Calculated properties

crystal; system; theory; remark; result
single Ni adatom at a close-packed step of fcc Co(100); -; transition-state theory on r2SCAN+rVV10 with RPBE's prefactor; "this method missed its lab check on barriers; the prefactor is assumed, and may be tenfold off"; "rate constant k(25 °C) per path for descent of the step by the exchange mechanism 110 s⁻¹; rate constant k(100 °C) per path for descent of the step by the exchange mechanism 14000 s⁻¹; rate constant k(250 °C) per path for descent of the step by the exchange mechanism 3.4e+06 s⁻¹; rate constant k(400 °C) per path for descent of the step by the exchange mechanism 7.2e+07 s⁻¹"
Fe in place of Ti paired with a vacancy of O at the 180° domain wall on (100) in tetragonal BaTiO3; with a and b clamped to SrTiO3, charge +1, defect at (0.5, 0.5, 0.5) and (0, 0.5, 0.5) of the non-polar parent's cell, one defect per 65 Å² of wall, wall moving held flat; r2SCAN+rVV10; not checked against measurements; ΔE‡ for motion of the undefected domain wall, same area of wall 0.321 eV
hydroxylated α-cristobalite SiO2(101) (single silanols, 4.9 OH/nm²); "band of the O-H stretch of weakly hydrogen-bonded OH bonded to Si (the lower in wavenumber of 2 such; one mode per cell) at the reacting site before the step O-H* + Hf(OEt)4 → O-Hf(OEt)3* + EtOH, 1.6 nm² surface cell"; rev-vdW-DF2; such values missed their lab check in r2SCAN+rVV10; ω_harm 3540 cm^-1
c-indium sesquioxide; (Ga_In + Zn_In) complex, charge 0, spin 1/2, on the In site with 6 O at a mean 2.18 Å and the In site with 6 O at a mean 2.19 Å, about C1 symmetry, nucleus: Ga with 6 O at 1.97 to 2.12 Å, part of the defect, 2.12 Å from the atom with the most spin; DD-PBE0 on HSE06 geometries; "a lower, rearranged state exists; the isotropic part lacks core polarization"; "isotropic hyperfine parameter a(⁶⁹Ga) -42.9 MHz; dipolar hyperfine coupling T(⁶⁹Ga) (A∥ = A_iso + 2T) 0.68 MHz"